Calculated properties

orthorhombic SnO [No. 31], shear strain of +1.8% between the [001] and [100] directions by HSE06@PBE -> calculated band gap 2.00 eV [measured: unstrained SnO (P4/nmm): band gap = 0.7 eV]
orthorhombic Co<sub>3</sub>Cu<sub>3</sub>W<sub>2</sub> [No. 38] by PBE -> calculated band gap 0.00 eV